Computed values

4H-SiC in P63mc, O on C's site next to a vacancy of C, in the lowest form on its migration path; HSE06 (remark: a rival form or path lies close; not checked against measurements); lowest of the three principal elastic dipole components, charge +2, Fermi level pinned to the VBM (positive = lattice dilation): -27.0 eV; intermediate principal value of the elastic dipole tensor (positive = expansive) for charge state +2, Fermi level at the VBM: -3.1 eV; largest principal elastic dipole component, q = +2, Fermi level referenced to and set at the VBM (positive sign for lattice dilation): 21.9 eV